[LDA] MoIrSiGe in Pmm2, at 6 GPa: density of states within about 0.4 eV of the Fermi level = 0.528 states/eV per atom
[MS2] La4FeRu3Si4 in I-42m: density of states within about 0.4 eV of the Fermi level = 0.656 states/eV per atom
[GGA-PBEsol] MnFeCr4S8 in F-43m, -1% uniaxial strain along [110] (remark: not the ground state; doubtful: the average over energy may be far from the value at the Fermi level itself, and can even change the other way): density of states within about 0.4 eV of the Fermi level = 0.520 states/eV per atom, spin polarisation near the Fermi level = -21.27 %
[GGA-PBE] BaPtSi in P213: density of states within about 0.4 eV of the Fermi level = 0.281 states/eV per atom